low-density amorphous structure of InGaZnO4 at 5.53 grams per cubic centimetre, In atom (neighbours O at 2.03, 2.08, 2.18 and 2.23 Å; H at 1.94 Å; nearest metal In at 3.06 Å; 1.94 Å from the defect) at an O vacancy holding one H (charge +1; as H on metal; the missing O was bonded to 4 In; nearest metals In at 2.2 Å, In at 2.3 Å, In at 2.5 Å, In at 2.5 Å and Ga at 3.5 Å) | LAK on r2SCAN geometries (remark: such values missed their lab check, which had only other elements; a learned potential made the glass) | indium-115 quadrupolar coupling C_Q -235 MHz | quadrupole asymmetry parameter η 0.87